DFT results

tetragonal ordered RhNiAs0.5P0.5 in P4mm, No. 99, copper substituting for rhodium (Cu_Rh) (next to 1 P), 1 out of 8
functional: rVV10
substitution energy: 1.52 eV

beta-B3Si, thallium substituting for silicon (Tl_Si) (site 1 of 2), 1 out of 16
functional: BLYP
remark: doubtful: it includes the strain energy of another functional's geometry
substitution energy: 3.11 eV

tetragonal dizirconium silicide in I4/mcm, No. 140, lead substituting for silicon (Pb_Si), 1 out of 8
functional: optB88-vdW
remark: doubtful: it includes the strain energy of another functional's geometry
substitution energy: 2.16 eV

hexagonal perovskite Ba5Ta4O15, tin substituting for tantalum (Sn_Ta) (3-fold site), 1 out of 4
functional: LDA
remark: doubtful: it includes the strain energy of another functional's geometry
substitution energy: 7.71 eV

rock-salt scandium monosulfide in Fm-3m, No. 225, potassium substituting for scandium (K_Sc), 1 out of 16
functional: PBEsol
remark: doubtful
substitution energy: 1.86 eV

Zr3Pd4 in R-3, Zn substituting for Pd (site 2 of 3), 1 in 16
functional: r2SCAN+SOC
remark: doubtful: it includes the strain energy of another functional's geometry
substitution energy: 0.87 eV

hexagonal SrNiCuSi in P-6m2, No. 187, silver substituting for copper (Ag_Cu), 1 out of 8
functional: PBEsol
substitution energy: 0.52 eV

orthorhombic Rb2VAs2 in Ibam, No. 72, bismuth substituting for vanadium (Bi_V), 1 out of 6
functional: MACE-MPA-0 (machine-learned potential)
substitution energy: 0.87 eV